{"compound": "CaRhSe3", "space_group": "Cmcm, orthorhombic", "method": "LAK", "density of electronic states g(E) within roughly 0.2 eV on either side of the Fermi level [states/eV per atom]": 0.471}
{"compound": "Sn4C3O", "space_group": "R-3m, rhombohedral", "method": "TM", "density of electronic states g(E) within roughly 0.2 eV on either side of the Fermi level [states/eV per atom]": 0.230}
{"compound": "TiTaCo", "space_group": "Fmmm, orthorhombic", "system": "+4.5% (010) biaxial strain", "method": "r2SCAN", "density of electronic states g(E) within roughly 0.2 eV on either side of the Fermi level [states/eV per atom]": 1.139, "E_strained − E_unstrained [meV/atom]": 40.51, "direction-averaged in-plane stress σip (positive for tension) [GPa]": 9.541}
{"compound": "PtZrSe3Te", "space_group": "Pm, monoclinic", "method": "r²SCAN+rVV10", "density of electronic states g(E) within roughly 0.2 eV on either side of the Fermi level [states/eV per atom]": 0.123}